Sr₂Au₃GaSn₄ (P4̄m2) by r2SCAN => electrons per atom (filled shells, Sn 5s) 1.5, band centre from the Fermi level (filled shells, Sn 5s) -7.50 eV, electrons per atom (filled shells, Sn 5p) 3.1, band centre from the Fermi level (filled shells, Sn 5p) -3.13 eV
SmScGe (I4/mmm) by r2SCAN => electrons per atom (filled shells, Ge 4p) 3.3, band centre from the Fermi level (filled shells, Ge 4p) -2.12 eV
C₈H₂ClIN₂S₂Se₂ (Pc) by r2SCAN+rVV10 => electrons per atom (filled shells, C 2p) 2.3, band centre from the valence band top (filled shells, C 2p) -6.10 eV, electrons per atom (filled shells, H 1s) 0.6, band centre from the valence band top (filled shells, H 1s) -7.32 eV, electrons per atom (filled shells, N 2p) 3.2, band centre from the valence band top (filled shells, N 2p) -5.00 eV
ordered SrMg₂Ge₁.₅Si₀.₅ (P4̄m2) by r2SCAN => electrons per atom (filled shells, Ge 4s) 1.7, band centre from the Fermi level (filled shells, Ge 4s) -8.15 eV, electrons per atom (filled shells, Ge 4p) 4.2, band centre from the Fermi level (filled shells, Ge 4p) -1.93 eV, electrons per atom (filled shells, Si 3p) 3.6, band centre from the Fermi level (filled shells, Si 3p) -2.29 eV
Ba5Hg (C2/m) by r2SCAN => electrons per atom (filled shells, Ba 5p) 6.0, band centre from the Fermi level (filled shells, Ba 5p) -14.65 eV, electrons per atom (filled shells, Hg 5d) 10, band centre from the Fermi level (filled shells, Hg 5d) -7.35 eV
Sc₈Fe₂In (Imm2) by r2SCAN => electrons per atom (filled shells, In 5p) 3.0, band centre from the Fermi level (filled shells, In 5p) -2.05 eV
Rb₂ZnSnTe₄ (I4̄2m) by r2SCAN+rVV10 => electrons per atom (filled shells, Sn 5p) 2.3, electrons per atom (filled shells, Te 5s) 1.8, band centre from the valence band top (filled shells, Te 5s) -10.28 eV, electrons per atom (filled shells, Te 5p) 4.8, band centre from the valence band top (filled shells, Te 5p) -1.56 eV
Cs₄TlNp₃O₁₂ (I4/mmm) by r2SCAN+U => electrons per atom (filled shells, Cs 5p) 5.9, band centre from the valence band top (filled shells, Cs 5p) -6.39 eV, electrons per atom (filled shells, Tl 6s) 1.8, band centre from the valence band top (filled shells, Tl 6s) -2.67 eV, electrons per atom (filled shells, Tl 6p) 0.6, band centre from the valence band top (filled shells, Tl 6p) -3.91 eV